Relaxed structures from a DFT study of the reaction Si2H6* + I* → SiH3SiH2* + HI* on Si-terminated tetragonal MoSi2(112) precovered with 5.6 I per nm²

They can include metastable forms and reference structures, such as a clean host or a free molecule. Learned potentials proposed many of the starting structures, and made any amorphous part.

A slab (I7Mo24Si60), relaxed in rev-vdW-DF2 with the first 48 atoms held:
91
Lattice="12.8556 0 0 -3.222 9.6417 0 0 0 27.5" pbc="T T F"
Si 3.178 3.18 6
Si 9.606 3.18 6
Si -0.039 6.394 6
Si 6.389 6.394 6
Si 3.172 9.608 6
Si 9.6 9.608 6
Si 5.609 2.397 6.673
Si 12.036 2.397 6.673
Si 2.392 5.611 6.673
Si 8.82 5.611 6.673
Si -0.825 8.825 6.673
Si 5.603 8.825 6.673
Mo 1.581 1.583 7.321
Mo 8.009 1.583 7.321
Mo 4.793 4.797 7.321
Mo 11.22 4.797 7.321
Mo 1.576 8.011 7.321
Mo 8.004 8.011 7.321
Si 3.982 0.769 7.968
Si 10.41 0.769 7.968
Si 0.765 3.983 7.968
Si 7.193 3.983 7.968
Si 3.977 7.197 7.968
Si 10.404 7.197 7.968
Si 3.196 3.199 8.641
Si 9.624 3.199 8.641
Si -0.02 6.413 8.641
Si 6.407 6.413 8.641
Si 3.191 9.627 8.641
Si 9.619 9.627 8.641
Mo 5.597 2.385 9.289
Mo 12.024 2.385 9.289
Mo 2.38 5.599 9.289
Mo 8.808 5.599 9.289
Mo -0.836 8.813 9.289
Mo 5.591 8.813 9.289
Si 1.57 1.571 9.937
Si 7.997 1.571 9.937
Si 4.781 4.785 9.937
Si 11.209 4.785 9.937
Si 1.564 7.999 9.937
Si 7.992 7.999 9.937
Si 4 0.787 10.609
Si 10.428 0.787 10.609
Si 0.784 4.001 10.609
Si 7.212 4.001 10.609
Si 3.995 7.215 10.609
Si 10.423 7.215 10.609
Mo 3.19 3.193 11.264
Mo 9.627 3.186 11.279
Mo -0.025 6.414 11.251
Mo 6.401 6.413 11.262
Mo 3.19 9.617 11.271
Mo 9.622 9.621 11.293
Si 2.393 5.632 11.835
Si 5.604 2.397 11.859
Si 8.834 5.624 11.865
Si 5.615 8.83 11.86
Si 12.022 2.397 11.992
Si -0.843 8.8 11.986
Si 1.666 1.582 12.582
Si 1.628 7.995 12.582
Si -1.602 4.809 12.711
Si 4.795 4.782 12.683
Si 7.996 8.009 12.732
Si 7.979 1.576 12.76
Mo 7.176 4.006 13.107
Mo 0.851 4.071 13.129
Mo 10.381 0.737 13.182
Mo 4.052 0.79 13.16
Mo 4.017 7.228 13.154
Mo 10.404 7.156 13.181
Si 12.716 0.203 13.845
Si 9.471 3.378 13.781
Si 6.366 6.341 13.836
Si -0.036 6.38 13.832
Si 3.229 3.107 13.883
Si 3.198 9.576 13.86
Si 2.669 5.478 14.285
Si 5.82 2.326 14.475
Si 8.679 5.704 14.488
Si 5.708 8.715 14.481
Si 0.479 2.368 14.786
Si 0.389 8.581 14.76
I 10.424 2.094 15.779
I -2.403 8.381 15.814
I 5.819 2.308 16.972
I 8.591 5.418 16.996
I 1.362 7.934 17.003
I 5.633 8.481 16.986
I 1.531 2.271 17.071
